First-principles data

Al<sub>5</sub>PSb<sub>4</sub> (R3m), at 3 GPa
functional: LAK
computed band gap: 0.85 eV

CuAg (Pmmn)
functional: LDA
volume: 13.7 Å³/atom